Calculated properties

Within r²SCAN, the (110) surface of Ta2NbRu [Fm-3m] (remark: on (110), next to Nb and Ta) is found to have a r2SCAN final-state (FS) energy of H2O split into neighbouring adsorbates of -2.68 eV.
Within r²SCAN, the Sc2CoIn (1 1 0) surface [#225] (remark: on (110), O next to Sc, H to Co and Sc) is found to have a r2SCAN final-state (FS) energy of H2O split into neighbouring adsorbates of -3.87 eV.
the LaNi2Si (1 3 1) surface [#63] was studied in r²SCAN (remark: on (131), next to La and Ni), where its r2SCAN final-state (FS) energy of H2O split into neighbouring adsorbates equals -2.54 eV.
Within r²SCAN, the ordered Hf2.5Zr1.5N (0 0 1) surface [#12] (remark: on the Hf3Zr side of (001), next to Hf and Zr) is found to have a r2SCAN final-state (FS) energy of H2O split into neighbouring adsorbates of -4.16 eV.
Within r²SCAN, the Y3AsS2 (1 0 3) surface [#71] (remark: on (103), next to Y) is found to have a r2SCAN final-state (FS) energy of H2O split into neighbouring adsorbates of -1.03 eV.
the ScMg3Au2 (0 1 0) surface [#26] was studied in r²SCAN (remark: on (010), O next to Mg, H to Au), where its r2SCAN final-state (FS) energy of H2O split into neighbouring adsorbates equals -1.91 eV.
the LaNi4Pt (1 1 0) surface [#216] was studied in r²SCAN (remark: on (110), O next to La and Ni, H to Ni and Pt), where its r2SCAN final-state (FS) energy of H2O split into neighbouring adsorbates equals -1.86 eV.
Within r²SCAN, the Ti2ZnGa3 (1 3 1) surface [#65] (remark: on (131), O next to Ga and Ti, H to Ti) is found to have a r2SCAN final-state (FS) energy of H2O split into neighbouring adsorbates of -1.58 eV.
Within r²SCAN, the (001) surface of Mg2Zr [C2/m] (remark: on (001), O next to Mg, H to Zr) is found to have a r2SCAN final-state (FS) energy of H2O split into neighbouring adsorbates of -2.72 eV.
Within r²SCAN, the Hf5Sn3B (10-10) surface [#193] (remark: on (10−10), O next to Hf, H to Sn) is found to have a r2SCAN final-state (FS) energy of H2O split into neighbouring adsorbates of -1.55 eV.
the MnNi2 (3 1 1) surface [#65] was studied in r²SCAN (remark: on (311), next to Mn and Ni), where its r2SCAN final-state (FS) energy of H2O split into neighbouring adsorbates equals -1.45 eV.
The (01-12) surface of YZr2N3 [P-3m1] was studied in r²SCAN (remark: on (01−12), O next to Zr, H to N), where its r2SCAN final-state (FS) energy of H2O split into neighbouring adsorbates equals -1.18 eV.
Within r²SCAN, the (100) surface of orthorhombic CuS [Cmcm] (remark: on (100), O next to Cu, H to S) is found to have a r2SCAN final-state (FS) energy of H2O split into neighbouring adsorbates of 0.92 eV.
The (121) surface of TaMnAl [Imma] was studied in r²SCAN (remark: on (121), O next to Mn, H to Ta), where its r2SCAN final-state (FS) energy of H2O split into neighbouring adsorbates equals -1.79 eV.
Within r²SCAN, the MgCu2 Laves phase (1 1 1) surface (remark: on the Mg side of (111), next to Cu and Mg) is found to have a r2SCAN final-state (FS) energy of H2O split into neighbouring adsorbates of -1.78 eV.
Within r²SCAN, the Gd3Au2In3 (11-21) surface [#189] (remark: on the In side of (11−21), O next to Gd, H to Gd and In) is found to have a r2SCAN final-state (FS) energy of H2O split into neighbouring adsorbates of -2.03 eV.
the TiW2 (01-11) surface [#164] was studied in r²SCAN (remark: on (01−11), next to Ti and W), where its r2SCAN final-state (FS) energy of H2O split into neighbouring adsorbates equals -2.83 eV.
Within r²SCAN, the Cs3In2Bi2 (0 0 1) surface [#71] (remark: on (001), O next to Cs, H to Bi) is found to have a r2SCAN final-state (FS) energy of H2O split into neighbouring adsorbates of 0.36 eV.
the Nb7B4C4 (0 0 1) surface [#71] was studied in r²SCAN (remark: on (001), O next to Nb, H to C), where its r2SCAN final-state (FS) energy of H2O split into neighbouring adsorbates equals -0.25 eV.
the TiPd3In (1 1 0) surface [#123] was studied in r²SCAN (remark: on (110), next to Ti), where its r2SCAN final-state (FS) energy of H2O split into neighbouring adsorbates equals -2.83 eV.
Within r²SCAN, the Nb2Cr2C3 (10-17) surface [#166] (remark: on (10−17), O next to Cr, H to C) is found to have a r2SCAN final-state (FS) energy of H2O split into neighbouring adsorbates of -1.22 eV.
the Cu2MgO3 (1 1 0) surface [#59] was studied in r²SCAN (remark: on (110), O next to Cu and Mg, H to O), where its r2SCAN final-state (FS) energy of H2O split into neighbouring adsorbates equals -1.69 eV.
the Fe3Ir13 (1 1 1) surface [#38] was studied in r²SCAN (remark: on the FeIr3 side of (111), O next to Fe and Ir, H to Ir), where its r2SCAN final-state (FS) energy of H2O split into neighbouring adsorbates equals -1.09 eV.
Within r²SCAN, the LuNi5 (10-10) surface [#191] (remark: on the LuNi side of (10−10), next to Lu and Ni) is found to have a r2SCAN final-state (FS) energy of H2O split into neighbouring adsorbates of -3.12 eV.